Computed values

cyclo[C(CHCH2)CHCHCHCH] adsorbed on Rh(100) by rev-vdW-DF2 => shortest adsorbate-to-substrate C–Rh bond distance 2.11 Å, d_max(C-C) within the adsorbate 1.48 Å